## Li2MgZrF8 (space group I-4), wavelength: 532
crystal optics for second-harmonic generation (r²SCAN's bands, shifted to HSE06's gap) results
birefringence at 532 nm: 0.012
shortest phase-matched harmonic: 431 nm